DFT results

Calculations on the fluorinated (111) facet of bixbyite-structured In2O3 carrying 3.4 bridging fluorine atoms per square nanometer, after taking up 3.4 HF per square nanometer (1.78 nm² cell) with r2SCAN+rVV10 (remark: a rebuilt layer, which a real surface needn't reach; from a provisional projection) yield an initial average ICOHP of the back bonds to fluorine and oxygen left intact by the modification, for surface indium that binds 1 of the introduced fluorine atoms of -3.48 eV and an average ICOHP of intact back bonds to F and O after modification, for surface In bonded to 1 added F of -3.37 eV.